Calculations on Y2Ru3Ni (space group No. 166) with DFT-PBEsol yield a D(E) averaged from about 0.2 eV below to about 0.2 eV above EF of 0.707 states/eV per atom, a polarization-averaged intraband plasma energy of 3.382 eV, an in-plane Drude plasma frequency of 3.993 eV, a directionally averaged resistivity–mean free path product of 18.43 10⁻¹⁶ Ω m² and an in-plane ρλ product of 13.35 10⁻¹⁶ Ω m².

Calculations on HfSn2Te6 (space group No. 164) with r2SCAN+D3(BJ) yield a volume of 32 A^3/atom.

Calculations on Rb2ZrCl2Br4 (space group No. 12) (+2% uniaxial strain along [010], other dimensions held) with DFT-r2SCAN yield a computed bandgap of 3.3 eV.

With DFT-PBEsol, we obtain for dilithium oxide (space group No. 136) a computed bandgap of 3.5 eV. In the lab, Li2O (Fm-3m) shows a band gap of 8.0 eV (single crystal).